Task: estimate the PBE0-D3(BJ)//ωB97X-D3(BJ) result for the gas-phase protolysis Sc(acac)3 + HI → Sc(acac)2I + Hacac (Hacac: acetylacetone (enol), acac: acetylacetonate) (remark: the same calculation in ωB97M-V missed its lab check on activation energies).
Answer: TS enthalpy at 298 K relative to separated reactants (singlet pathway, step 1 of 2) -32.9 kJ/mol

Q: What does PBE0-D3(BJ)//ωB97X-D3(BJ) give for gas-phase ligand exchange between IrCl3 and SiH(CH3)3 to form IrHCl2 and SiCl(CH3)3 (remark: not checked against measurements; strong spin-orbit coupling is left out)?
A: The enthalpy of the activated complex at 298 K relative to the separated-reactant asymptote (triplet route, elementary step 2 of 2) is -99.3 kJ/mol.

Task: estimate the r²SCAN-D4//ωB97X-D3(BJ) result for the gas-phase reaction of Pt(acac)2 with SiHCl3 to form Pt(SiCl3)(acac) and acetylacetone (Hacac) (Hacac: acetylacetone (enol), acac: acetylacetonate) (remark: not checked against measurements).
Answer: TS enthalpy at 298 K relative to separated reactants (singlet pathway, step 2 of 2) 22.7 kJ/mol

Task: estimate the PBE0-D3(BJ)//ωB97X-D3(BJ) result for the gas-phase ligand exchange Ni(Me-amd)2 + AlH3 → NiH(Me-amd) + AlH2(Me-amd) (Me-amd: N,N'-dimethylacetamidinate) (remark: not checked against measurements).
Answer: enthalpy of the activated complex at 298 K relative to the separated-reactant asymptote (triplet route, elementary step 2 of 2) -166.7 kJ/mol